Calculated properties

Formula; System; Method; Remark; Result
NH3 binding to [Co(NH3)4(H2O)2]³⁺ in water (giving [Co(NH3)5(H2O)]³⁺ + H2O); -; ωB97M-V/C-PCM//B3LYP-D4 with no outer waters; the same calculation in ωB97M-V/SMD missed its lab check; log₁₀ K_bind (25 °C) 9.3
complexation equilibrium [Zn(H2O)6]²⁺ + F⁻ ⇌ [ZnF(H2O)5]⁺ + H2O in water; -; PBE0-D3(BJ)/SMD//B3LYP-D4 with no outer waters; "the same calculation in ωB97M-V/SMD missed its lab check; the method's mean absolute error on like measurements is 8.8 log units"; log₁₀ K_bind (25 °C) 13.0
ligand substitution [Sc(H2O)7]³⁺ + H3SiO4⁻ → [Sc(H3SiO4)(H2O)5]²⁺ + 2 H2O in water; ligand, in any protonation state: silicate; PBE0-D3(BJ)/SMD//B3LYP-D4 with 12 explicit outer waters; "the same calculation in ωB97M-V/SMD missed its lab check; the method's mean absolute error on like measurements is 2.2 log units"; log₁₀ K_bind (25 °C) 9.2
NH3 binding to [Cr(NH3)3(H2O)3]³⁺ in water (giving [Cr(NH3)4(H2O)2]³⁺ + H2O); -; LC-ωPBE-D3(BJ)/SMD//B3LYP-D4 with no outer waters; "the same calculation in ωB97M-V/SMD missed its lab check; the method's mean absolute error on like measurements is 8.8 log units"; log₁₀ K_bind (25 °C) 7.4
complexation equilibrium [Mn(H2O)6]²⁺ + F⁻ ⇌ [MnF(H2O)5]⁺ + H2O in water; -; ωB97M-V/SMD//B3LYP-D4 with 12 explicit outer waters; "this method missed its lab check; the method's mean absolute error on like measurements is 1.8 log units"; "log₁₀ K_bind (25 °C) 2.0; standard Gibbs free energy of reaction at 25 °C -11.5 kJ mol⁻¹"
aqueous complex formation ([Sn(H2O)5]^2+ + C3H2O4^2- = [Sn(C3H2O4)(H2O)2] + 3 H2O); ligand, in any protonation state: malonate; ωB97M-V/SMD//B3LYP-D4 with 12 explicit outer waters plus a DLPNO-CCSD(T) correction found without them; "the same calculation in ωB97M-V/SMD missed its lab check; the method's mean absolute error on like measurements is 2.3 log units"; log₁₀ K_bind (25 °C) 8.1
ligand exchange [Mo(H2O)6]³⁺ + Cl⁻ → [MoCl(H2O)5]²⁺ + H2O in water; -; r2SCAN-D4/SMD//B3LYP-D4 with 12 explicit outer waters; "the same calculation in ωB97M-V/SMD missed its lab check; the method's mean absolute error on like measurements is 1.9 log units"; log₁₀ K_bind (25 °C) 2.2
substitution of C3H3N2⁻ for H2O in aqueous [Au(H2O)4]³⁺ to form [Au(C3H4N2)(OH)(H2O)2]²⁺; ligand, in any protonation state: imidazole; ωB97M-V/C-PCM//B3LYP-D4 with no outer waters; the same calculation in ωB97M-V/SMD missed its lab check; log₁₀ K_bind (25 °C) 72.6
complexation reaction [IrCl5(H2O)]²⁻ + Cl⁻ = [IrCl6]³⁻ + H2O in water; -; r2SCAN-D4/SMD//B3LYP-D4 with no outer waters; "the same calculation in ωB97M-V/SMD missed its lab check; the method's mean absolute error on like measurements is 8.8 log units"; log₁₀ K_bind (25 °C) -0.8
aqueous equilibrium [Cu(H2O)4]⁺ + SO4²⁻ ⇌ [Cu(SO4)(H2O)3]⁻ + H2O; ligand, in any protonation state: sulfate; ωB97M-V/C-PCM//B3LYP-D4 with no outer waters; the same calculation in ωB97M-V/SMD missed its lab check; log₁₀ K_bind (25 °C) 10.1
the aqueous equilibrium [Zn(H2O)6]²⁺ + H2PO4⁻ ⇌ [Zn(H2PO4)(H2O)5]⁺ + H2O; ligand, in any protonation state: phosphate; DLPNO-CCSD(T)/CBS//B3LYP-D4 plus ωB97M-V/SMD solvation with no outer waters; "the same calculation in ωB97M-V/SMD missed its lab check; the method's mean absolute error on like measurements is 9.5 log units"; log₁₀ K_bind (25 °C) 5.2
reaction of aqueous [Pb(H2O)6]2+ with F- to form [PbF(H2O)3]+ and 3 H2O; -; LC-ωPBE-D3(BJ)/SMD//B3LYP-D4 with no outer waters; "the same calculation in ωB97M-V/SMD missed its lab check; the method's mean absolute error on like measurements is 8.8 log units"; log₁₀ K_bind (25 °C) 18.0